| Formula | Symmetry | System | Functional | Remark | low-temperature effective formation energy at exact stoichiometry [eV] |
|---|---|---|---|---|---|
| OsAl | Pm3̄m, #221 | V_Al | PBEsol + dilute-defect thermodynamics | not checked against measurements | 3.46 |
| CaSi | Cmcm | Si vacancy | PBEsol + dilute-defect thermodynamics | not checked against measurements | 1.58 |
| CuAl₂ | I4/mcm, #140 | Al_Cu | RPBE + dilute-defect thermodynamics | not checked against measurements | 0.57 |
| Zr₃Al | Pm3̄m, #221 | Al_Zr | RPBE + dilute-defect thermodynamics | not checked against measurements | 0.78 |
| TiSi₂ | Cmcm, #63 | V_Si, the 4c Si site whose nearest neighbor is Si at 2.38 Å | RPBE + dilute-defect thermodynamics | not checked against measurements | 0.79 |
| ScAl | Pm-3m | interstitial Al | PBEsol + dilute-defect thermodynamics | not checked against measurements; a host atom left its site as it relaxed; may not be converged with the cell's size; may depend on the cell's size | 3.69 |
| CoSi | P213 | Co vacancy | RPBE + dilute-defect thermodynamics | not checked against measurements | 1.15 |
| Ni5Al3 | Cmmm | interstitial Al, having pushed one Ni off its site, with the a axis shorter than b | RPBE + dilute-defect thermodynamics | not checked against measurements; may not be converged with the cell's size; may depend on the cell's size | 3.70 |